With r²SCAN, we obtain for tetragonal Sr2Pt6BAs in I4mm, no. 107 an avg. Bader charge (Sr) of 1.43 e, an avg. Bader charge (Pt) of -0.57 e, an avg. Bader charge (B) of 0.39 e and an avg. Bader charge (As) of 0.19 e.
With r²SCAN, we obtain for orthorhombic Ho2RuB6 in Pbam, no. 55 an avg. Bader charge (Ho) of 1.66 e, an avg. Bader charge (Ru) of -0.01 e and an avg. Bader charge (B) of -0.55 e.
Calculations on rhombohedral RbK2UBr6 in R3, no. 146 with r2SCAN+U yield an avg. Bader charge (Rb) of 0.86 e, an avg. Bader charge (K) of 0.86 e, an avg. Bader charge (U) of 2.04 e and an avg. Bader charge (Br) of -0.77 e.
With r2SCAN+rVV10, we obtain for orthorhombic Hg2CdS3 in Cmc21, no. 36 an avg. Bader charge (Hg) of 0.60 e, an avg. Bader charge (Cd) of 0.94 e and an avg. Bader charge (S) of -0.71 e.
With r²SCAN, we obtain for tetragonal Mo5Pt4 in I4/mmm, no. 139 an avg. Bader charge (Mo) of 0.68 e and an avg. Bader charge (Pt) of -0.85 e.
With r2SCAN+rVV10, we obtain for tetragonal Ba5AuBi2O in P4/mmm, no. 123 an avg. Bader charge (Ba) of 1.29 e, an avg. Bader charge (Au) of -1.30 e, an avg. Bader charge (Bi) of -1.84 e and an avg. Bader charge (O) of -1.48 e.
With r²SCAN, we obtain for tetragonal Ra2PtH4 in I4/mmm, no. 139 an avg. Bader charge (Ra) of 1.46 e, an avg. Bader charge (Pt) of -0.78 e and an avg. Bader charge (H) of -0.54 e.
With r²SCAN, we obtain for orthorhombic AuSn5 in Cmmm, no. 65 an avg. Bader charge (Au) of -0.77 e and an avg. Bader charge (Sn) of 0.15 e.
With r2SCAN+U, we obtain for Ni3(AsO4)2 in Cmce an avg. Bader charge (Ni) of 1.40 e, an avg. Bader charge (As) of 2.81 e and an avg. Bader charge (O) of -1.23 e.
With r²SCAN, we obtain for monoclinic Sr3Ir2Sn4 in C2/m, no. 12 an avg. Bader charge (Sr) of 1.36 e, an avg. Bader charge (Ir) of -1.30 e and an avg. Bader charge (Sn) of -0.37 e.
With r²SCAN, we obtain for tetragonal TiMnPt2 in P4/mmm, no. 123 an avg. Bader charge (Ti) of 1.51 e, an avg. Bader charge (Mn) of 0.72 e and an avg. Bader charge (Pt) of -1.12 e.
With r²SCAN, we obtain for orthorhombic CoAsS in Pmn21, no. 31 an avg. Bader charge (Co) of 0.43 e, an avg. Bader charge (As) of 0.19 e and an avg. Bader charge (S) of -0.62 e.